Computed values

zirconium rhodium arsenide (ZrRhAs) (Pnma, orthorhombic) | DFT-r2SCAN | bare plasma frequency ω_pl 0.85 eV | root-mean-square Fermi velocity 2.75 ×10⁵ m/s | ρ_0λ product 205 ×10⁻¹⁶ Ω m² | smallest principal plasma frequency 0.84 eV | largest principal plasma frequency 0.88 eV | product of resistivity and electron mean free path along the most favourable axis 195 ×10⁻¹⁶ Ω m²
intermetallic SrCaAu4In2 (R-3m, rhombohedral) | DFT-r2SCAN | bare plasma frequency ω_pl 6.15 eV | root-mean-square Fermi velocity 9.21 ×10⁵ m/s | ρ_0λ product 12.6 ×10⁻¹⁶ Ω m² | smallest principal plasma frequency 4.31 eV | largest principal plasma frequency 6.88 eV | product of resistivity and electron mean free path along the most favourable axis 10.5 ×10⁻¹⁶ Ω m²
calcium nickel silver germanide (CaNiAgGe2) (I-4m2, tetragonal) | DFT-r2SCAN | bare plasma frequency ω_pl 5.10 eV | root-mean-square Fermi velocity 5.76 ×10⁵ m/s | ρ_0λ product 11.8 ×10⁻¹⁶ Ω m² | smallest principal plasma frequency 4.74 eV | largest principal plasma frequency 5.76 eV | product of resistivity and electron mean free path along the most favourable axis 10.2 ×10⁻¹⁶ Ω m²
silver chromium oxide (Ag3CrO6) (Cmc21, orthorhombic) | DFT-r2SCAN | bare plasma frequency ω_pl 0.83 eV | root-mean-square Fermi velocity 1.39 ×10⁵ m/s | ρ_0λ product 110 ×10⁻¹⁶ Ω m² | smallest principal plasma frequency 0.59 eV | largest principal plasma frequency 1.02 eV | product of resistivity and electron mean free path along the most favourable axis 74.9 ×10⁻¹⁶ Ω m²
Er3Pd8Sb4 (Fm-3m) | DFT-r2SCAN | bare plasma frequency ω_pl 2.53 eV | root-mean-square Fermi velocity 2.75 ×10⁵ m/s | ρ_0λ product 26.6 ×10⁻¹⁶ Ω m²
HfMn2Al5 (I4/mmm) | DFT-r2SCAN | bare plasma frequency ω_pl 3.20 eV | root-mean-square Fermi velocity 4.26 ×10⁵ m/s | ρ_0λ product 22.5 ×10⁻¹⁶ Ω m² | smallest principal plasma frequency 2.22 eV | largest principal plasma frequency 3.59 eV | product of resistivity and electron mean free path along the most favourable axis 18.6 ×10⁻¹⁶ Ω m²
intermetallic BaIn3Sn (Cmcm, orthorhombic) | DFT-r2SCAN | bare plasma frequency ω_pl 4.40 eV | root-mean-square Fermi velocity 8.84 ×10⁵ m/s | ρ_0λ product 24.9 ×10⁻¹⁶ Ω m² | smallest principal plasma frequency 1.97 eV | largest principal plasma frequency 5.34 eV | product of resistivity and electron mean free path along the most favourable axis 17.8 ×10⁻¹⁶ Ω m²
yttrium ruthenium boride (Y3Ru8B6) (Fmmm, orthorhombic) | DFT-r2SCAN | bare plasma frequency ω_pl 2.97 eV | root-mean-square Fermi velocity 2.67 ×10⁵ m/s | ρ_0λ product 16.2 ×10⁻¹⁶ Ω m² | smallest principal plasma frequency 2.82 eV | largest principal plasma frequency 3.09 eV | product of resistivity and electron mean free path along the most favourable axis 14.5 ×10⁻¹⁶ Ω m²
intermetallic Sc2Pd4GaSn (R-3m, rhombohedral) | DFT-r2SCAN | bare plasma frequency ω_pl 4.50 eV | root-mean-square Fermi velocity 5.24 ×10⁵ m/s | ρ_0λ product 13.4 ×10⁻¹⁶ Ω m² | smallest principal plasma frequency 4.31 eV | largest principal plasma frequency 4.60 eV | product of resistivity and electron mean free path along the most favourable axis 13.0 ×10⁻¹⁶ Ω m²
intermetallic BaIrZn2 (Cmcm, orthorhombic) | DFT-r2SCAN | bare plasma frequency ω_pl 3.91 eV | root-mean-square Fermi velocity 4.54 ×10⁵ m/s | ρ_0λ product 16.3 ×10⁻¹⁶ Ω m² | smallest principal plasma frequency 2.77 eV | largest principal plasma frequency 4.76 eV | product of resistivity and electron mean free path along the most favourable axis 12.3 ×10⁻¹⁶ Ω m²
ZrMnSb2 (P-3m1) | DFT-r2SCAN | bare plasma frequency ω_pl 4.31 eV | root-mean-square Fermi velocity 6.50 ×10⁵ m/s | ρ_0λ product 17.9 ×10⁻¹⁶ Ω m² | smallest principal plasma frequency 4.11 eV | largest principal plasma frequency 4.40 eV | product of resistivity and electron mean free path along the most favourable axis 16.8 ×10⁻¹⁶ Ω m²
iron platinum phosphide (Fe3PtP8) (P2/m, monoclinic) | DFT-r2SCAN | bare plasma frequency ω_pl 2.12 eV | root-mean-square Fermi velocity 4.13 ×10⁵ m/s | ρ_0λ product 45.7 ×10⁻¹⁶ Ω m² | smallest principal plasma frequency 0.66 eV | largest principal plasma frequency 3.15 eV | product of resistivity and electron mean free path along the most favourable axis 20.7 ×10⁻¹⁶ Ω m²
intermetallic LiCa2Rh3 (R-3m, rhombohedral) | DFT-r2SCAN | bare plasma frequency ω_pl 4.48 eV | root-mean-square Fermi velocity 4.86 ×10⁵ m/s | ρ_0λ product 14.5 ×10⁻¹⁶ Ω m² | smallest principal plasma frequency 1.71 eV | largest principal plasma frequency 5.35 eV | product of resistivity and electron mean free path along the most favourable axis 10.2 ×10⁻¹⁶ Ω m²
AlMnCu2 Heusler alloy | DFT-r2SCAN | bare plasma frequency ω_pl 7.24 eV | root-mean-square Fermi velocity 9.23 ×10⁵ m/s | ρ_0λ product 9.29 ×10⁻¹⁶ Ω m² | charge-current spin polarization P_j 55 %
magnesium gold germanide (Mg4Au5Ge) (P4/mmm, tetragonal) | DFT-r2SCAN | bare plasma frequency ω_pl 6.36 eV | root-mean-square Fermi velocity 10.2 ×10⁵ m/s | ρ_0λ product 13.1 ×10⁻¹⁶ Ω m² | smallest principal plasma frequency 5.49 eV | largest principal plasma frequency 6.75 eV | product of resistivity and electron mean free path along the most favourable axis 11.8 ×10⁻¹⁶ Ω m²
intermetallic CaRhGa4 (Pmma, orthorhombic) | DFT-r2SCAN | bare plasma frequency ω_pl 3.86 eV | root-mean-square Fermi velocity 6.97 ×10⁵ m/s | ρ_0λ product 24.6 ×10⁻¹⁶ Ω m² | smallest principal plasma frequency 3.23 eV | largest principal plasma frequency 4.74 eV | product of resistivity and electron mean free path along the most favourable axis 17.1 ×10⁻¹⁶ Ω m²